Computed values

Calculations on the reaction O-ZnCl* + H2O → O-Zn(OH)* + HCl (co-reactant's ligand exchange; following O-H* + ZnCl2 → O-ZnCl* + HCl; the grafted Zn is bonded to one O and one OH of the surface) on hydroxylated wurtzite ZnO(0001) facet with bridging OH groups at a density of 5.6 per square nanometre (1.08 nm² cell) with r2SCAN+rVV10 (remark: other bonds change too; the polar slab has an unscreened field; the reference surface relaxed to a lower form; the surface rearranged as it relaxed) yield a new Zn-O bond length in the product of 1.95 Å and a new H-O bond length in the product of 0.97 Å.
With HSE06 on r2SCAN geometries, we obtain for an H atom (neighbours Ga at 1.58 Å (which has 3 O), In at 2.41 Å (5 O); nearest O at 2.76 and 2.78 Å) at an O vacancy holding one H (charge +1; as H on metal; the missing O was bonded to 1 In, 2 Ga and 1 Zn; nearest metals Ga at 1.8 Å, In at 2.3 Å, Ga at 2.8 Å, Zn at 2.9 Å and Zn at 3.2 Å) in amorphous multicomponent oxide with In, Ga and Zn cations in a mole ratio of 1:4:1 (remark: such values missed their lab check, which had only other elements; a learned potential made the glass) a ²H quadrupole coupling constant C_Q of 0.069 MHz and an EFG asymmetry parameter η of 0.17.
Calculations on hcp Ru Σ7 (0001) twist grain boundary containing Pd (substituting on the most compressed Ru site, one solute atom per 1.33 nm²) with r2SCAN meta-GGA (remark: this method missed its lab check) yield an E_seg vs. substitutional solute in bulk Ru (E_seg < 0: segregation favored) of -0.01 eV.
With r2SCAN+rVV10, we obtain for atomic N adsorbed on β-Si3N4(0001) with 6.0 Si-H and 6.0 NH per nm² (coverage 0.67 per nm²) (remark: at best metastable, as a reacted form is lower in r2SCAN+rVV10; a bond of the surface opens) a min. d(N–Si), adsorbate N to surface Si of 1.71 Å and a minimum N_ads–N_surf bond length of 1.32 Å.
With DFT (PBEsol), we obtain for the band of the C-H stretch of CH3 bonded to C (the lower in wavenumber of 2 such; one mode per cell) at the reacting site after the step O-H* + AlEt3 → O-AlEt2* + C2H6 on hydroxylated m-HfO2(-111) with 2.3 terminal and 2.3 bridging OH groups per nm² (1.3 nm² cell) (remark: not checked against measurements; the product may have lower forms) an integrated IR absorption intensity per cell, polarised along the surface normal of 32 km/mol.
Calculations on Mg on Al's site next to Si on Al's site in θ-Al2O3 (C2/m) (charge -1, spin 1/2, on the Al site with 4 O at a mean 1.77 Å and the Al site with 6 O at a mean 1.93 Å, about C1 symmetry, nucleus: Al with 6 O at 1.82 to 2.05 Å, 3.31 Å from the atom with the most spin) with DD-PBE0 on HSE06 geometries (remark: this charge is never the stable one; the isotropic part lacks core polarization) yield an isotropic component of the aluminum-27 hyperfine interaction of 69.7 MHz and a b(²⁷Al) = (A∥ − A_iso)/2 of 3.63 MHz.
With ωB97M-V/C-PCM//B3LYP-D4 with no outer waters and a literature proton hydration energy, we obtain for the aqueous half-reaction [Ru(NH3)6(H2O)]⁴⁺ + e⁻ ⇌ [Ru(NH3)6]³⁺ + H2O (remark: the same calculation in ωB97M-V/SMD missed its lab check) a standard potential E° vs. SHE of 3.23 V.
Calculations on substitutional Bi at the Σ9 (221)[1-10] symmetric tilt grain boundary of fcc Al (one Bi atom per 0.48 nm² of boundary, pulled along its normal at 0 K with the lateral lattice held, 80-site bicrystal 5.6 Å across at its narrowest with boundaries 14 Å apart, strain counted from the clean bicrystal's length, tension positive) with r2SCAN meta-GGA (remark: a rearranged structure's, as it has already given way in part) yield a normal component of stress at 24% extension of 6.5 GPa.
With HSE06 hybrid DFT, we obtain for the As(Si)–V(Si) complex in quartz (SiO2) (P3221) (in its lowest form at each charge) (remark: depends on the cell's size; the supercell may bias an open shell's anisotropy; not checked against measurements) a formation energy shift per percent of tensile biaxial (001) strain, q = +1, at EF = EV of 14 meV/%, a strain derivative of the defect formation energy for uniaxial stress along [100] (tensile strain positive), charge state +1, EF at the VBM, minimum over defect orientations of -53 meV/% and a formation energy change per unit tensile strain under [100] uniaxial stress, highest value over orientations, q = +1, EF at the valence band maximum of 74 meV/%.
Calculations on interstitial O in the near-interface region of the Al2O3/GaN(0001) system (0.0 Å into the GaN from interface 2, the N face, (000-1), of GaN against Al2O3, bonded to 3 Ga at charge +2, bonded to 3 Al at charge -2) with HSE06 hybrid DFT (remark: one site in one model; shallow levels aren't counted; includes a wider rearrangement of the stack; the defect moves or rebonds away from this site; its depth differs with its charge) yield a thermodynamically stable charge state for EF at the GaN valence band maximum of 2 e and a stable charge state for the Fermi level at the GaN conduction band minimum of -2 e.
Calculations on an O atom (bonded to 1 In and 2 Ga; 3.38 Å from the defect) at an O vacancy holding two H (charge +2; as one H on metal and a hydroxyl; the missing O was bonded to 2 In and 1 Ga; nearest metals Ga at 1.9 Å, In at 2.2 Å, In at 2.2 Å, In at 3.4 Å and In at 3.7 Å) in amorphous In-Ga-O with In:Ga = 2:1 with HSE06 on r2SCAN geometries (remark: such values missed their lab check; a learned potential made the glass) yield a ¹⁷O quadrupolar coupling constant C_Q of 4.49 MHz.
With transition-state theory on r2SCAN+rVV10, we obtain for a single Mn adatom at a close-packed step of Ir(100) (remark: this method missed its lab check on barriers) a step-edge diffusion hop rate per path along the lower side of the step at 25 °C of 1500 s⁻¹, a step-edge diffusion hop rate per path along the lower side of the step at 100 °C of 120000 s⁻¹, a step-edge diffusion hop rate per path along the lower side of the step at 250 °C of 1.8e+07 s⁻¹ and a step-edge diffusion hop rate per path along the lower side of the step at 400 °C of 2.9e+08 s⁻¹.
Calculations on a Ga atom (bonded to 4 O at 1.84 to 1.90 Å) in amorphous Ga-Zn-O with Ga:Zn = 5:1 (defect-free, quenched sample 5) with r2SCAN with semicore states (remark: such values missed their lab check; a learned potential made the glass) yield a ⁷¹Ga QCC (C_Q) of 22.7 MHz.
Calculations on a Zn atom (bonded to 4 O; 2.98 Å from the defect) at an O vacancy (charge +2; the missing O was bonded to 1 In and 3 Zn; nearest metals Zn at 1.9 Å, Zn at 2.3 Å, In at 2.3 Å, Zn at 2.6 Å and Zn at 2.9 Å) in amorphous In-Zn oxide (In:Zn = 1:2) with r2SCAN meta-GGA (remark: such values missed their lab check; a learned potential made the glass) yield a ⁶⁷Zn quadrupole coupling C_Q (eQV_zz/h) of -17.9 MHz and an EFG asymmetry parameter η of 0.23.
Calculations on the N(C)–O(C) complex in 4H-SiC (P63mc) (on the hexagonal site of C and the quasi-cubic site of C, net spin 0 μB at charge +1 and 1 μB at charge 0, in a metastable form at charge +1) with r2SCAN + one-dimensional multiphonon theory with HSE06 coupling (remark: one charge is never the lowest (negative U); from an extrapolated curve; other routes probably dominate; such values missed their lab check badly, and real capture can be far faster) yield a direct multiphonon electron capture cross-section at 300 K, charge state +1 of 2.3e-15 cm².
With r2SCAN+rVV10, we obtain for a free-standing Hf0.5Zr0.5O2 slab (parent phase: monoclinic P21/c, orientation: (-111), cation layers: 6) (Hf and Zr in alternate planes, bare, doped with 2 In for Hf and 1 O vacancy per 44 Å² cell, dopants in the second cation layer) (remark: this method missed its lab check; includes a move of the O vacancy to the surface) a segregation energy of In from the film's middle, negative if favorable of -0.336 eV per In.